DFT results

Calculations on Ca2TaPt4Ga3 (P-4m2) with r2SCAN yield a states at Fermi level with spin-orbit coupling of 0.47 per eV per atom.

With r2SCAN, we obtain for SrCu2Au4 (I4/mmm) a states at Fermi level with spin-orbit coupling of 0.39 per eV per atom.

With r2SCAN+rVV10, we obtain for Ba6AsTe2Cl3 (C2/m) a states at Fermi level with spin-orbit coupling of 0.36 per eV per atom.

With r2SCAN, we obtain for SrAg5Sn7 (Imm2) a states at Fermi level with spin-orbit coupling of 0.35 per eV per atom.

Calculations on Ba2ScPt4Ga3 (P-4m2) with r2SCAN yield a states at Fermi level with spin-orbit coupling of 0.60 per eV per atom.

With r2SCAN, we obtain for ZrTaB4 (P6/mmm) a states at Fermi level with spin-orbit coupling of 0.21 per eV per atom and a cohesive energy with spin-orbit coupling of 7.20 eV/atom.

With r2SCAN+rVV10, we obtain for La2BiTe (I41/amd) a states at Fermi level with spin-orbit coupling of 0.48 per eV per atom.

With r2SCAN, we obtain for Zr2TaNi (P4/mmm) a states at Fermi level with spin-orbit coupling of 0.71 per eV per atom and a cohesive energy with spin-orbit coupling of 5.92 eV/atom.